Crystal  Symmetry  System  Functional  Remark  Result
Sc3HfAl8  R3m  -  r2SCAN  -  unit-cell edge length a 5.317 Å; c 26.05 Å
Ta3C2  R-3c  (10-11) surface plane, 9.0 Å thick  r2SCAN  -  surface formation energy 3.4 J/m^2
Na3TeH  P63/mmc  -  M05-2X  -  calculated largest spacing between adjacent energy levels near the Fermi level 5.827 eV; calculated energy gap between occupied and unoccupied states 5.827 eV
Al8C3N4  R-3m  chlorine incorporated on the carbon sublattice (ClC) (4-fold site), site fraction 1/12  r²SCAN+SOC  -  near-Fermi-level density of states (DOS, window half-width ≈ 0.4 eV) 0.090 states/eV per atom
NaSnF2Cl  P21/m  (001) surface, 7.7 Å film  PBEsol  -  E_vac − E_VBM 6.0 eV
In5AlP2As4  P1  gallium incorporated on the indium sublattice (GaIn) (site 1 of 5), site fraction 1/15  r2SCAN  -  calculated largest spacing between adjacent energy levels near the Fermi level 0.752 eV; calculated energy gap between occupied and unoccupied states 0.752 eV
HfNbTe4  P-3m1  bismuth incorporated on the niobium sublattice (BiNb), site fraction 1/4  rVV10  -  ΔE_sub 1.3 eV
TaPt2  Pnma  -  PBEsol  -  calculated E_gap 0.0 eV
PdCu5Zn6  Cmmm  -  PET-MAD-S 1.6 (machine-learned potential)  without LO-TO splitting  ω_max(Γ) 217 cm^-1
Cu3AgGe4P4S4  R3m  -  PBEsol  -  single-crystal elastic constant C44 34.49 GPa; max. Γ phonon freq. (computed cell) 389.4 cm^-1; energy of mixing ΔE_mix (reference states: CuGePS and AgGePS, both in space group R3m) 10.09 meV atom⁻¹; ν_H 0.322; polycrystalline longitudinal elastic wave velocity v_l 5.299 km s⁻¹; transverse wave speed c_T in a polycrystalline solid 2.715 km s⁻¹
TeAsI  P21/m  nanosheet, 3-layer-thick film  rVV10  -  calculated E_g^dir 0.971 eV
Sr4N2HBr  R-3m  O substituting for N, 1 in 8  HSE06  doubtful  net spin magnetisation per cell 0.500 μ_B; maximum local spin moment 0.020 μ_B
Sn5PbSiO8  P-4m2  middle one of the dopant pairs  LC-ωPBE  doubtful: it includes the strain energy of another functional's geometry  energy change ΔE on forming the pair from isolated defects 0.049 eV
K2ScBiTe4  P2/m  -  HSE06  -  calculated largest spacing between adjacent energy levels near the Fermi level 2.101 eV; calculated energy gap between occupied and unoccupied states 2.101 eV
anti-CdI2-type dititanium monoxide  P-3m1  gold incorporated on the titanium sublattice (AuTi), 25% Au substitution  r²SCAN+D3(BJ)-ATM  -  near-Fermi-level density of states (DOS, window half-width ≈ 0.4 eV) 0.591 states/eV per atom
Y3TaPt12  P4/mmm  neutral Pt-on-Y antisite (site 2 of 2), 32-atom cell  r²SCAN+SOC  -  near-Fermi-level density of states (DOS, window half-width ≈ 0.4 eV) 0.607 states/eV per atom
RhZnSb  F-43m  neutral zinc monovacancy (VZn), supercell size: 24 atoms, reference: pure elements  r²SCAN+rVV10+SOC  doubtful: it includes the strain energy of another functional's geometry  ΔE_f 1.1 eV
Sn5Ge3Si4  Pm  neutral silicon on the tin site (SiSn) (site 5 of 5), 24-atom supercell  HSE06  -  near-Fermi-level density of states (DOS, window half-width ≈ 0.4 eV) 0.036 states/eV per atom
Pd3AuSb8  R-3  (0001) surface plane, 7.5 Å thick  mBEEF  doubtful: it includes the strain energy of another functional's geometry  surface formation energy 0.9 J/m^2
L12 PtNi3  Pm-3m  -  r2SCAN  -  near-Fermi-level density of states (DOS, window half-width ≈ 0.4 eV) 1.139 states/eV per atom; maximum local spin moment 0.879 μ_B
Ga2Al3P3Sb2  Cm  magnesium incorporated on the gallium sublattice (MgGa) (site 1 of 2), site fraction 1/6  r2SCAN  -  unit-cell edge length a 13.56 Å; b 4.008 Å; c 10.02 Å; mean distance between the dopant and its 4 nearest neighbours 2.575 Å; relative variation of the volume per atom 0.873 %
La2Cu2Ga  P4/mbm  (101) surface plane, 3.5 Å thick  optB86b-vdW  -  calculated E_gap 0.0 eV
Ga3Al5PAs7  Pm  -  PBEsol  -  unit-cell edge length a 9.770 Å; b 3.993 Å; c 9.772 Å
ScTi4Rh5  P4/mmm  (101) surface plane, 11.7 Å thick  r2SCAN  -  surface formation energy 2.2 J/m^2
TaW5Mo6  Immm  (001) surface plane, 13.4 Å thick  r²SCAN+SOC  -  near-Fermi-level density of states (DOS, window half-width ≈ 0.2 eV) 0.578 states/eV per atom
Cs2AlGaH4  Pm  -  r²SCAN+D3(BJ)  doubtful: it includes the strain energy of another functional's geometry  energy of mixing ΔE_mix (reference states: CsAlH2 and CsGaH2, both in space group Cmcm) -5.124 meV atom⁻¹
tin ditelluride  P-3m1  -  PBEsol  -  unit-cell edge length a 4.276 Å; c 5.713 Å; mass per unit volume 6.862 g/cm³; average nearest-neighbor distance ⟨d_NN⟩ 3.030 Å; average distance from Sn to its 6 nearest neighbors 3.030 Å
Rh5Cu  C2/m  (010) surface plane, 7.5 Å thick  MACE-MPA-0 (machine-learned potential)  -  surface formation energy 2.2 J/m^2
monoclinic V6C5  C2/m  -  HSE06  doubtful: it includes the strain energy of another functional's geometry  heat of formation -0.7 eV atom⁻¹
Ba2HgAsBi  Cmc21  (110) surface, 9.2 Å film  HSE06  -  E_vac − E_VBM 2.8 eV
Pt2Pd  I4/mmm  neutral palladium monovacancy (VPd), 27-atom supercell  r²SCAN-L  -  near-Fermi-level density of states (DOS, window half-width ≈ 0.4 eV) 1.488 states/eV per atom
Mg4PtSi2  R-3m  zinc incorporated on the platinum sublattice (ZnPt), site fraction 1/4  r2SCAN  -  unit-cell edge length a 4.410 Å; c 25.20 Å; mean distance between the dopant and its 2 nearest neighbours 2.327 Å; relative variation of the volume per atom 0.350 %